Simulation summary

imidazole adsorbed on TiN(111), with a full layer of O in the places of the next N, coverage 1.08 per nm², intact; rev-vdW-DF2 (remark: an idealized termination; a bond of the surface opens); shortest bond from adsorbate N to surface Ti: 2.10 Å